Computed values

[r2SCAN+rVV10] bare Pt(111) surface, reaction [C2H4O]H* + MoCl5 → [C2H4O]MoCl4* + HCl at a full inhibitor layer of ethanol (bound by EtOH → C2H5O* + ½ H2; 4.2 per nm²), in-plane cell area 1.67 nm² (remark: the reference layer relaxed to a lower form): interatomic distance between the reacting hydrogen and chlorine atoms at the transition state = 1.41 Å, interatomic distance between the reacting molybdenum and oxygen atoms at the transition state = 1.97 Å, interatomic distance between the reacting oxygen and hydrogen atoms at the transition state = 1.45 Å, interatomic distance between the reacting molybdenum and chlorine atoms at the transition state = 2.65 Å
[r2SCAN+rVV10] BuPO3H2 adsorbed on bare Co(0001), molecular adsorption, coverage 0.68 nm⁻²: net atoms-in-molecules (Bader) charge on the adsorbate = -0.06 e, ΔΦ_ads = -0.92 eV, absolute Hirshfeld spin moment of the adsorbate = 0.05 μ_B
[binary-encounter-Bethe (BEB) theory on Hartree-Fock orbitals with an ωB97M-V threshold] gaseous IrH(PF3), name: hydrido(trifluorophosphine)iridium (remark: not checked against measurements; Hartree-Fock's electronic state may differ from DFT's): 70 eV total electron ionisation (EI) cross-section = 11.9 Å², 100 eV total electron ionisation (EI) cross-section = 12.0 Å², 200 eV total electron ionisation (EI) cross-section = 10.2 Å², 500 eV total electron ionisation (EI) cross-section = 6.38 Å², 1000 eV total electron ionisation (EI) cross-section = 3.98 Å²
[HSE06 on r2SCAN+rVV10 geometries] Pca2_1 Hf0.5Zr0.5O2 (001) slab in vacuum (6 cation layers), each surface takes up 4 H2O per 26 Å² cell, polar direction c, Hf and Zr ordered in alternate layers, face polarities refer to the film as cut (remark: not checked against measurements): bulk energy difference ΔE, parent phase minus monoclinic (P21/c) phase = 67.1 meV per cation
[r2SCAN] InGaZnO4 (amorphous), O atom (bonded to 1 In and 2 Ga; 2.51 Å from the defect) at an O vacancy (charge 0; the missing O was bonded to 3 In and 1 Ga; nearest metals In at 1.9 Å, In at 2.0 Å, In at 2.5 Å, Ga at 2.5 Å and Ga at 2.9 Å) (remark: such values missed their lab check; a learned potential made the glass): C_Q(¹⁷O) = -4.13 MHz, asymmetry parameter η of the electric field gradient tensor = 0.73
[HSE06] O vacancy near the SiO2/Si(001) interface (model 2), 2.5 Å into the a-SiO2 layer from interface 1, bonded to 2 Si, E_F at E_V(Si), reference: O2 molecules (remark: one site in one model; not checked against measurements): formation energy, charge state +2 = 8.37 eV, formation energy, charge state +1 = 7.94 eV, formation energy, charge state 0 = 5.86 eV
[rev-vdW-DF2] α-cristobalite SiO2(101) with 4.9 single silanols per nm², band of the bend of OH bonded to Hf (mixed with the torsion of OH bonded to Si; Hf-O stretch of OH bonded to Hf; one mode per cell) at the reacting site after the step Hf-O-H* + HfCl4 → Hf-O-HfCl3* + HCl (earlier: HfCl4 binds at O-H and loses Cl as HCl, then H2O replaces the grafted group's Cl with OH, releasing HCl (three times)), 1.6 nm² cell (remark: not checked against measurements; the product may have lower forms): absolute IR intensity A per cell (E-field perpendicular to the surface) = 4.7 km/mol
[transition-state theory on rev-vdW-DF2//r2SCAN+rVV10 (no better than guessing on published processes)] bare TiN(100) versus amorphous SiO2 with 4.1 OH per nm², initial uptake of tricarbonyl(trimethylenemethane)ruthenium with no inhibitor, precursor at 10 Pa (remark: this method missed its lab check on sticking probabilities; first steps on ideal surfaces, not a film's selectivity; one patch of a glass that a learned potential made; the limits are for a further step that takes 1 s or no time; the reference surface relaxed to a lower form; the slab has a lower form; this approach missed its lab check on selectivity): lower limit of the base-10 logarithm of the rate of uptake on TiN(100) relative to that on SiO2 at 150 °C = 2.6, lower limit of the base-10 logarithm of the rate of uptake on TiN(100) relative to that on SiO2 at 250 °C = -0.4, lower limit of the base-10 logarithm of the rate of uptake on TiN(100) relative to that on SiO2 at 350 °C = -2.2, log10 of the TiN(100)/SiO2 uptake rate ratio, upper limit, at 150 °C = 7.3, log10 of the TiN(100)/SiO2 uptake rate ratio, upper limit, at 250 °C = 7.9, log10 of the TiN(100)/SiO2 uptake rate ratio, upper limit, at 350 °C = 8.5
[PBEsol on r2SCAN geometries] Ru [Fm-3m], Rh on Ru's site at the coherent twin boundary on (111) (remark: not checked against measurements): ΔE_seg (site adjacent to the fault plane, nearest position, negative = segregation favored) = 0.139 eV, E_seg at the most stable site near the fault, negative for binding = -0.025 eV
[PBEsol on HSE06 geometries] wurtzite GaN [P63mc], N on Ga's site, charge +3, spin 1/2, about Cs symmetry, nucleus: Ga with 4 N at 1.92 to 1.95 Å, 1.92 Å from the atom with the most spin, mean of 2 alike (remark: the isotropic part lacks core polarization): ⁶⁹Ga isotropic hyperfine coupling = -95.0 MHz, axial hyperfine coupling constant b of ⁶⁹Ga (with A∥ = a + 2b) = -2.03 MHz
[HSE06] polar orthorhombic ZrO2, Re replacing Zr: no-phonon line energy for hole trapping by the defect in charge state 0 = 2.96 eV, lattice relaxation energy for hole capture by the 0 charge state = 1.22 eV, mean phonon energy E_ph for capture of a hole by the 0 charge state = 68 meV, lower bound on the Huang–Rhys factor S for hole capture in charge state 0 = 18.0, classical barrier height E_b for nonradiative h⁺ capture at q = 0 = 0.62 eV, PL peak position for radiative hole capture by the 0 charge state = 1.74 eV
[r2SCAN+rVV10] β-Si3N4(0001) with 6.0 NH2 and 6.0 NH per nm², reaction N-Hf(NH2)2(NMe2)* + NH3 → N-Hf(NH2)3* + HNMe2 (co-reactant's ligand exchange; following N-H* + Hf(NMe2)4 → N-Hf(NMe2)3* + HNMe2 and then N-Hf(NMe2)3* + NH3 → N-Hf(NH2)(NMe2)2* + HNMe2 and then N-Hf(NH2)(NMe2)2* + NH3 → N-Hf(NH2)2(NMe2)* + HNMe2; the grafted Hf is bonded to one N, one NH and one NH2 of the surface), 1.50 nm² cell: ΔZPE‡ (transition state minus adsorbed state) = -0.16 eV, zero-point vibrational energy (ZPVE) correction to the TS energy, relative to the separated reactants = -0.03 eV, ΔZPE_ads before reaction = 0.12 eV, ZPE(separated products) − ZPE(separated reactants) = 0.07 eV